| compound | symmetry | case | functional | remark | VBM depth below vacuum [eV] |
|---|---|---|---|---|---|
| LiLa2ReO6 | P21/c | (010) surface, ending in O over O, from the bulk band edges | r2SCAN meta-GGA | - | 4.0 |
| Ba(AsF₆)₂(001) surface | P1 | outermost layer F, subsurface F, F and As, from the bulk band edges | r2SCAN+rVV10 | - | 11.2 |
| MgNi₄O₈(101̄1) surface | R3̄m | outermost layer 2 O, subsurface 2 Ni, from the bulk band edges | HSE06 hybrid DFT | - | 8.4 |
| cubic K2SiF6 | Fm-3m | (331) surface, ending in 2 F over KF, from the bulk band edges | HSE06 hybrid DFT | - | 10.1 |
| Ca₂InRhO₆(001) surface | P2₁/c | outermost layer O, subsurface O, InRh, O, O and O, from the bulk band edges | HSE06 hybrid DFT | - | 6.6 |
| CaTaO₂N(110) surface | Pmc2₁ | outermost layer O, subsurface Ta, O and Ca₂ON, from the bulk band edges | r2SCAN meta-GGA | - | 5.4 |
| Zn₂GaO₂N(110) surface | Cmc2₁ | outermost layer ZnO, subsurface ZnO, from the bulk band edges | HSE06 hybrid DFT | - | 6.6 |
| monoclinic Cu₂SiS₃(010) surface | - | outermost layer S, subsurface CuSiS, from the bulk band edges | r2SCAN meta-GGA | - | 5.3 |
| MgCrO₄(010) surface | C2/m | outermost layer 2 O (out of 6 O), subsurface Mg, Cr, 4 O (out of 6 O) and Mg₂Cr₂O₄, from the bulk band edges | HSE06 hybrid DFT | - | 8.2 |
| MgIn₂O₄(210) surface | P4₁22 | outermost layer a half layer of Mg₂O₄, subsurface MgIn₃O₄, from the bulk band edges | r2SCAN meta-GGA | - | 6.8 |
| Be3N2 | P63/mmc | (11-20) surface, ending in Be3N2 over Be3N2, from the bulk band edges | HSE06 hybrid DFT | - | 6.2 |
| ordered In₀.₇₅Ga₀.₂₅Sb(110) surface | P4̄3m | outermost layer InGaSb₂, subsurface Sb, from the bulk band edges | r2SCAN+rVV10 | - | 4.7 |
| Ba5V5O14 | P-3m1 | (10-10) surface, ending in O (out of Ba2VO2) over Ba2VO2 and O, from the bulk band edges | r2SCAN meta-GGA | - | 2.9 |
| KNdW₂O₈(010) surface | C2/m | outermost layer Nd, subsurface 2 O and W, from the bulk band edges | HSE06 hybrid DFT | 4f levels left out | 6.1 |
| Ba5Si2N6 | P212121 | (001) surface, ending in Ba over BaN, from the bulk band edges | HSE06 hybrid DFT | The ionisation energy lies outside the usual range, so it may be wrong | 1.6 |
| scheelite-type HfGeO₄(110) surface | - | outermost layer O, subsurface O and HfGe, from the bulk band edges | r2SCAN meta-GGA | - | 7.9 |
| Cs₂Ni(NO₃)₄(011̄) surface | P1̄ | outermost layer O, subsurface O and 2 Cs, from the bulk band edges | r2SCAN+U | - | 6.0 |
| CaBiS2F | P4/nmm | (001) surface, ending in S over Bi, from the bulk band edges | r2SCAN+rVV10 | - | 5.2 |
| BiZn₂VO₆(100) surface | P1̄ | outermost layer O, subsurface O and O, from the bulk band edges | r2SCAN meta-GGA | - | 6.6 |
| C₄H₂₀MnN₄O₁₈V₆(001) surface | P1̄ | outermost layer O (out of V₂OH), subsurface V, a half layer of O, O, OH, OH₂, CH, V₂H (out of V₂OH) and CNH, from the bulk band edges | HSE06 hybrid DFT | - | 8.5 |
| beta-ZnC₂O₄(010) surface | - | outermost layer 2 O, subsurface C, from the bulk band edges | r2SCAN meta-GGA | - | 8.0 |
| CoSF(001) surface | P2/m | outermost layer F, subsurface Co, from the bulk band edges | HSE06 hybrid DFT | - | 7.0 |
| BiMnVO₅(100) surface | P1̄ | outermost layer BiO, subsurface O, from the bulk band edges | r2SCAN+U | - | 5.0 |
| Rh2S3 | Pbcn | (100) surface, ending in S over Rh, from the bulk band edges | HSE06 hybrid DFT | - | 5.6 |